r2SCAN shifted to the HSE06 gap + SOC run on monoclinic Na₃AcBi₂S₆ (C2/m, monoclinic) finished: zero-frequency electronic refractive index = 2.71, electronic part of the relative permittivity (ε_el) = 7.32, 589 nm refractive index = 3.09, optical birefringence (λ → ∞) = 0.175, Δn(589 nm) = 0.280, photon energy hν at the 1 per micron onset of direct absorption = 2.44 eV
r2SCAN+rVV10 shifted to the HSE06 gap run on triclinic C₂₄H₁₆F₄N₂O₄ (P1̄, triclinic) finished: zero-frequency electronic refractive index = 1.79, electronic part of the relative permittivity (ε_el) = 3.19, 589 nm refractive index = 1.84, optical birefringence (λ → ∞) = 0.489, Δn(589 nm) = 0.553, Abbe number V_d = 20
r2SCAN+rVV10 shifted to the HSE06 gap run on triclinic C₂₅H₂₅BrO₅ (P1, triclinic) finished: zero-frequency electronic refractive index = 1.71, electronic part of the relative permittivity (ε_el) = 2.91, 589 nm refractive index = 1.75, optical birefringence (λ → ∞) = 0.186, Δn(589 nm) = 0.212, Abbe number V_d = 24
r2SCAN+rVV10 shifted to the HSE06 gap run on tetragonal Tl₂ZnGeTe₄ (I4̄2m, tetragonal) finished: zero-frequency electronic refractive index = 3.52, electronic part of the relative permittivity (ε_el) = 12.4, 589 nm refractive index = 4.31, optical birefringence (λ → ∞) = 0.178, Δn(589 nm) = 1.014, photon energy hν at the 1 per micron onset of direct absorption = 1.17 eV
r2SCAN shifted to the HSE06 gap run on tetragonal GdHoCu₂O₂S₂ (P4mm, tetragonal) finished: zero-frequency electronic refractive index = 2.51, electronic part of the relative permittivity (ε_el) = 6.28, 589 nm refractive index = 2.65, optical birefringence (λ → ∞) = 0.099, Δn(589 nm) = 0.133, photon energy hν at the 1 per micron onset of direct absorption = 2.75 eV
r2SCAN shifted to the HSE06 gap run on orthorhombic Li₃CaP₂ (Immm, orthorhombic) finished: zero-frequency electronic refractive index = 2.72, electronic part of the relative permittivity (ε_el) = 7.38, 589 nm refractive index = 3.17, optical birefringence (λ → ∞) = 0.236, Δn(589 nm) = 0.394, photon energy hν at the 1 per micron onset of direct absorption = 2.02 eV
r2SCAN+rVV10 shifted to the HSE06 gap run on monoclinic K₂NdErSe₄ (P2/m, monoclinic) finished: zero-frequency electronic refractive index = 2.29, electronic part of the relative permittivity (ε_el) = 5.25, 589 nm refractive index = 2.45, optical birefringence (λ → ∞) = 0.136, Δn(589 nm) = 0.191, photon energy hν at the 1 per micron onset of direct absorption = 3.25 eV
r2SCAN+rVV10 shifted to the HSE06 gap run on KZnSb (P63/mmc) finished: zero-frequency electronic refractive index = 2.98, electronic part of the relative permittivity (ε_el) = 8.90, 589 nm refractive index = 3.32, optical birefringence (λ → ∞) = 0.990, Δn(589 nm) = 1.056, photon energy hν at the 1 per micron onset of direct absorption = 1.44 eV